Simulation summary

At the GGA-PBEsol level, ordered Sn0.8Ge0.2Te (space group R-3m) shows a G_H of 33.31 GPa, a Young's modulus (Voigt–Reuss–Hill average) of 81.42 GPa, a single-crystal elastic constant C11 of 90.73 GPa, a single-crystal elastic constant C12 of 19.19 GPa, a single-crystal elastic constant C13 of 36.17 GPa and a single-crystal elastic constant C33 of 75.01 GPa.
According to r²SCAN, thortveitite-type In2Si2O7 has a G_H of 69.45 GPa, a Young's modulus (Voigt–Reuss–Hill average) of 183.6 GPa, a ν_H of 0.322, a polycrystalline longitudinal sound velocity of 7.274 km s⁻¹, a speed of sound (shear waves, polycrystal) of 3.731 km s⁻¹ and a θ_D from elastic constants of 542.9 K.
According to PET-OMat-S (machine-learned potential), ScLuO2S (space group P4mm) has a G_H of 31.69 GPa, a Young's modulus (Voigt–Reuss–Hill average) of 85.99 GPa, a single-crystal elastic constant C11 of 191.8 GPa, a single-crystal elastic constant C12 of 56.86 GPa, a single-crystal elastic constant C13 of 62.05 GPa and a single-crystal elastic constant C33 of 156.9 GPa.
According to GGA-PBEsol, Al2Ga4PSb5 (space group P3m1) has a G_H of 31.23 GPa, a Young's modulus (Voigt–Reuss–Hill average) of 79.03 GPa, a single-crystal elastic constant C11 of 101.4 GPa, a single-crystal elastic constant C12 of 38.83 GPa, a single-crystal elastic constant C13 of 26.02 GPa and a single-crystal elastic constant C33 of 120.3 GPa.
According to PET-OMAD-S (machine-learned potential), GaB3P4 (space group Cm) has a G_H of 96.68 GPa, a Young's modulus (Voigt–Reuss–Hill average) of 233.7 GPa, a frequency of the highest optical mode at Γ in the computed cell of 734.0 cm⁻¹, a ΔE_mix vs. P63mc BP and P63mc GaP of 185.4 meV atom⁻¹, a ν_H of 0.208 and a H_V (empirical estimate) of 14.60 GPa.
At the r²SCAN level, rocksalt ScN (space group Fm-3m) shows a G_H of 168.4 GPa, a Young's modulus (Voigt–Reuss–Hill average) of 400.0 GPa, a single-crystal elastic constant C11 of 419.0 GPa, a single-crystal elastic constant C12 of 110.3 GPa, a single-crystal elastic constant C44 of 178.6 GPa and a ν_H of 0.187.
According to PET-OMat-S (machine-learned potential), AgAuCaMg (space group F-43m) has a G_H of 5.73 GPa, a Young's modulus (Voigt–Reuss–Hill average) of 16.56 GPa, a single-crystal elastic constant C11 of 65.56 GPa, a single-crystal elastic constant C12 of 42.77 GPa, a single-crystal elastic constant C44 of 3.48 GPa and a ν_H of 0.445.
According to GGA-PBEsol, ZnCa2O3 (space group Cmc21) has a G_H of 31.74 GPa, a Young's modulus (Voigt–Reuss–Hill average) of 86.07 GPa, a ν_H of 0.356, a polycrystalline longitudinal sound velocity of 6.191 km s⁻¹ and a speed of sound (shear waves, polycrystal) of 2.928 km s⁻¹.
At the PET-OMat-S (machine-learned potential) level, PtPdW (space group Cmcm) shows a G_H of 107.0 GPa, a Young's modulus (Voigt–Reuss–Hill average) of 281.1 GPa, a ν_H of 0.314, a polycrystalline longitudinal sound velocity of 4.740 km s⁻¹, a speed of sound (shear waves, polycrystal) of 2.469 km s⁻¹ and a θ_D from elastic constants of 331.3 K.
According to r²SCAN, WRb2CsO3F3 (space group R3) has a G_H of 14.01 GPa, a Young's modulus (Voigt–Reuss–Hill average) of 37.18 GPa, a single-crystal elastic constant C11 of 53.54 GPa, a single-crystal elastic constant C12 of 28.23 GPa, a single-crystal elastic constant C13 of 26.76 GPa and a single-crystal elastic constant C33 of 51.23 GPa.
According to PET-OMat-S (machine-learned potential), Ga6CuZn2Ti3 (space group C2/m) has a G_H of 60.61 GPa, a Young's modulus (Voigt–Reuss–Hill average) of 151.6 GPa, a frequency of the highest optical mode at Γ in the computed cell of 274.3 cm⁻¹, a ΔE_mix vs. P4/mmm TiZnGa2 and P4/mmm TiCuGa2 of -11.30 meV atom⁻¹, a ν_H of 0.251 and a polycrystalline longitudinal sound velocity of 5.126 km s⁻¹.
According to PET-OMat-S (machine-learned potential), V6CuAg3 (space group Amm2) has a G_H of 38.09 GPa, a Young's modulus (Voigt–Reuss–Hill average) of 104.2 GPa, a frequency of the highest optical mode at Γ in the computed cell of 301.6 cm⁻¹, a ΔE_mix vs. I4/mmm V3Ag2 and I4/mmm V3Cu2 of 29.18 meV atom⁻¹, a ν_H of 0.368 and a polycrystalline longitudinal sound velocity of 4.820 km s⁻¹.